First-principles data

r²SCAN on r²SCAN+rVV10 geometries gives an F atom (bonded to Cl, and to Hf of the surface; F-Cl 1.85 Å, F-surface Hf 2.29 Å) of intact adsorbed ClF3 on bare, unpassivated (-111) surface of the monoclinic polymorph of HfO2 (coverage 0.76 per nm²) (remark: at best metastable, as a reacted form is lower) a F Bader charge (ground state) of -0.52 e.